Computed values

LaYO₃ in the hexagonal 4H structure (stress-free, space group Cc) was studied in r2SCAN+rVV10 (remark: not checked against measurements; the 4H hexagonal cell is probably only metastable; the 4H hexagonal cell is partly reconstructed; the 4H hexagonal cell's phonons weren't tested), where its mean bond length of La equals 2.435 Å, its effective coordination number of La equals 5.9, its mean bond length of Y equals 2.291 Å and its effective coordination number of Y equals 6.